Calculated properties

Hf$_2$FeCoSb$_2$ (space group P$\bar{4}$m2, No. 115) by r2SCAN meta-GGA -> B$_0$ 139 GPa
junction between BiSc$_{0.25}$Al$_{0.75}$O$_3$ and LaAlO$_3$, pseudomorphic on LaAlO$_3$(001) by a dielectric-dependent hybrid with spin–orbit coupling -> valence-band edge of BiSc0.25Al0.75O3 above that of LaAlO3 1.07 eV, calculated E$_g$(BiSc0.25Al0.75O3) 3.27 eV, calculated E$_g$(LaAlO$_3$) 5.68 eV
Mn$_2$FeB$_2$ (space group I$\bar{4}$m2, No. 119) by r2SCAN meta-GGA -> net magnetization 1.36 μB/atom
orthorhombic ZrSi$_2$ (010)/4H SiC (11$\bar{2}$0) by r2SCAN+rVV10 (remark: this method failed a lab check: work of separation) -> separation work 3.80 J/m2
Co (0001)/Ti-terminated Ti$_2$SC (0001) interface by r2SCAN+rVV10 -> ideal work of separation (W$_{sep}$) 4.61 J/m2, W$_{adh}$ (upper limit 2 × metal surface energy) 4.61 J/m2, contact angle (CA) 36.1 degrees, equilibrium interfacial distance d$_0$ 2.23 Å
hexagonal AlN (10$\bar{1}$0) with an orthorhombic CaAg (010) overlayer by r2SCAN+rVV10 with HSE06 band edges (remark: this method failed a lab check: a barrier's change between two metals on one substrate) -> Schottky barrier Φ$_n$ 2.49 eV, Schottky barrier Φ$_p$ 3.15 eV
Fm-3m NaF(100) on Fm-3m CaTe(100) by r2SCAN+rVV10 with HSE06 band edges -> valence-band edge of NaF above that of CaTe -5.63 eV, conduction-band edge of NaF above that of CaTe 1.18 eV
P6/mmm TiB2(0001) on P63mc AlN(11-20), fit 4 by r2SCAN+rVV10 (remark: this method failed a lab check: work of separation) -> separation work 3.06 J/m2
bilayer with ZrSeS on top of W$_{0.75}$Mo$_{0.25}$Se$_2$ by r2SCAN+rVV10 with HSE06 band edges -> conduction-band edge of ZrSeS above that of W0.75Mo0.25Se2 -1.22 eV
Fm-3m MgO(100) on Fd-3m ZnGa2O4(100) by r2SCAN+rVV10 -> minimum interfacial distance 1.92 Å
hexagonal BN (0001)/rhombohedral RbNdS$_2$ (0001) heterointerface by r2SCAN+rVV10 with HSE06 band edges (remark: 4f levels left out) -> valence-band edge of BN above that of RbNdS$_2$ -3.55 eV, conduction-band edge of BN above that of RbNdS$_2$ -1.11 eV
orthorhombic SrSnO$_3$ (010)/cubic ZnGa$_2$O$_4$ (100) by r2SCAN+rVV10 -> minimum interfacial distance 1.91 Å